{"formula": "TiP2S6", "sg": "R3", "case": "neutral titanium monovacancy, 36 atoms per supercell", "xc": "DFT (LDA)", "remark": "doubtful", "net spin magnetization integrated over the cell [μ_B]": 0.253, "maximum local spin moment [μ_B]": 0.154}
{"formula": "orthorhombic CaTiO3", "sg": "Pnma", "case": "Ag substituting for Ti, 1 in 8", "xc": "DFT-PBEsol", "remark": "doubtful", "net spin magnetization integrated over the cell [μ_B]": 0.110, "maximum local spin moment [μ_B]": 0.036}
{"formula": "KF", "sg": "Pm-3m", "case": "S substituting for F, 1 in 16", "xc": "DFT (LDA)", "net spin magnetization integrated over the cell [μ_B]": 1, "maximum local spin moment [μ_B]": 0.798}
{"formula": "indium gallium aluminum antimonide (InGa3Al3Sb7)", "sg": "P1", "case": "neutral antimony monovacancy (site 5 of 7), 28 atoms per supercell", "xc": "DFT-PBEsol", "remark": "doubtful", "net spin magnetization integrated over the cell [μ_B]": 0.333, "maximum local spin moment [μ_B]": 0.045}
{"formula": "2H-silicon carbide", "sg": "P63mc", "case": "gold substituting for silicon, 6.25% Au substitution", "xc": "DFT-r2SCAN", "net spin magnetization integrated over the cell [μ_B]": 3, "maximum local spin moment [μ_B]": 0.428}
{"formula": "Li10N3Br", "sg": "P-6m2", "case": "neutral lithium monovacancy (12-fold site), 28 atoms per supercell", "xc": "DFT-r2SCAN", "net spin magnetization integrated over the cell [μ_B]": 1, "maximum local spin moment [μ_B]": 0.401}
{"formula": "MgSnGe2O6", "sg": "R3", "case": "Bi substituting for Ge (site 2 of 2), 1 in 8", "xc": "DFT-PBEsol", "remark": "doubtful", "net spin magnetization integrated over the cell [μ_B]": 0.471, "maximum local spin moment [μ_B]": 0.029}
{"formula": "W2STe3", "sg": "P-3m1", "case": "niobium substituting for tungsten (next to 6 Te), 25% Nb substitution", "xc": "vdW-DF2", "remark": "doubtful: the moment doesn't fit the electron count, so bands are partly filled on this k-mesh", "net spin magnetization integrated over the cell [μ_B]": 0.732, "maximum local spin moment [μ_B]": 0.460}
{"formula": "cristobalite-like germanium diselenide", "sg": "I-42d", "case": "rhenium substituting for germanium, 1/10 substitution", "xc": "DFT-r2SCAN", "net spin magnetization integrated over the cell [μ_B]": 0.998, "maximum local spin moment [μ_B]": 0.659}
{"formula": "CrPd14Ga intermetallic", "sg": "P4/mmm", "case": "neutral chromium-on-palladium antisite (site 2 of 5), 32 atoms per supercell", "xc": "DFT-HSE06", "remark": "doubtful", "net spin magnetization integrated over the cell [μ_B]": 6.449}
{"formula": "Ga2AlAs2Sb", "sg": "Pm", "case": "neutral arsenic monovacancy (site 4 of 4), 24 atoms per supercell", "xc": "DFT-HSE06", "remark": "doubtful", "net spin magnetization integrated over the cell [μ_B]": 0.000, "maximum local spin moment [μ_B]": 0.000}
{"formula": "Bi2Si3O9", "sg": "P63/m", "case": "erbium substituting for bismuth, 1/4 substitution", "xc": "DFT-PBEsol", "net spin magnetization integrated over the cell [μ_B]": 3, "maximum local spin moment [μ_B]": 2.849}
{"formula": "cesium scandium cadmium bromide (CsScCdBr6)", "sg": "P312", "case": "selenium substituting for bromine, 1/18 substitution", "xc": "vdW-DF2", "net spin magnetization integrated over the cell [μ_B]": 1, "maximum local spin moment [μ_B]": 0.478}
{"formula": "LaYCu2O2Te2", "sg": "P4mm", "case": "neutral copper-on-yttrium antisite, 32 atoms per supercell", "xc": "vdW-DF-cx", "remark": "doubtful", "net spin magnetization integrated over the cell [μ_B]": 0.313, "maximum local spin moment [μ_B]": 0.156}
{"formula": "hafnium zirconium tin sulfide (HfZrSn2S8)", "sg": "P2/m", "case": "neutral tin monovacancy (site 2 of 2), 24 atoms per supercell", "xc": "vdW-DF-C09", "net spin magnetization integrated over the cell [μ_B]": 0.001, "maximum local spin moment [μ_B]": 0.000}
{"formula": "double perovskite MgLa2GeO6", "case": "molybdenum substituting for magnesium, 1/4 substitution", "xc": "BLYP+U", "net spin magnetization integrated over the cell [μ_B]": 2, "maximum local spin moment [μ_B]": 1.785}
{"formula": "MgPt2Ni intermetallic", "sg": "P4/mmm", "case": "neutral nickel monovacancy, 32 atoms per supercell", "xc": "DFT-HSE06", "remark": "doubtful", "net spin magnetization integrated over the cell [μ_B]": 11.49}
{"formula": "MgZnSeTe", "sg": "R3m", "case": "neutral Zn vacancy, 28-atom cell", "xc": "DFT-r2SCAN", "remark": "doubtful", "net spin magnetization integrated over the cell [μ_B]": 0.245, "maximum local spin moment [μ_B]": 0.050}
{"formula": "In2PAs", "sg": "Pmn21", "case": "germanium substituting for indium (next to 4 As), 1/16 substitution", "xc": "optB88-vdW", "remark": "doubtful", "net spin magnetization integrated over the cell [μ_B]": 0.000, "maximum local spin moment [μ_B]": 0.000}
{"formula": "Mg2GeO4 (magnesium orthogermanate)", "sg": "Imma", "case": "bismuth substituting for germanium, 12.5% Bi substitution", "xc": "DFT (LDA)", "net spin magnetization integrated over the cell [μ_B]": 0.926, "maximum local spin moment [μ_B]": 0.218}
{"formula": "Mg2Zn6S5Se3", "sg": "P3m1", "case": "gallium substituting for zinc (site 3 of 6), 1/18 substitution", "xc": "DD-r2SCANH", "remark": "doubtful", "net spin magnetization integrated over the cell [μ_B]": 0.500, "maximum local spin moment [μ_B]": 0.163}
{"formula": "magnesium indium bromide (MgInBr3)", "sg": "Pnma", "case": "tellurium substituting for bromine (1-fold site), 8.33% Te substitution", "xc": "PBE0", "remark": "doubtful", "net spin magnetization integrated over the cell [μ_B]": 0.333, "maximum local spin moment [μ_B]": 0.219}
{"formula": "NaSrLaF6", "sg": "P3", "case": "O substituting for F (next to 8 F, 1 La, 1 Na and 2 Sr), 16.7% O", "xc": "PBEsol+D3", "net spin magnetization integrated over the cell [μ_B]": 1, "maximum local spin moment [μ_B]": 0.927}
{"formula": "Co3Cu2", "sg": "Cm", "case": "neutral N interstitial, 30-atom cell", "xc": "r2SCAN+rVV10", "remark": "doubtful", "net spin magnetization integrated over the cell [μ_B]": 32.15}